Simulation summary

Formula, Symmetry, Theory, Result
AgHF2, Pa-3, HSE, calculated E_g 3.40 eV
Ag10Te, P-3, r2SCAN+rVV10, crystal density 9.51 g/cc; signed distance to the hull of all other phases (positive above) 27 meV atom⁻¹; cohesive energy E_c 3.10 eV atom⁻¹; Fermi-level density of states 0.22 per eV per atom
Hf3Cu4Sn4, Cm, r²SCAN, magnetization M 0.00 Bohr magnetons per atom
orthorhombic Nb3LaO9, #33, HSEsol, volume 11.8 Å³ per atom